## monoclinic AgSr₅O₆ (space group C2/m)
DFT-r2SCAN results
elastic constant (C46): -7.1 GPa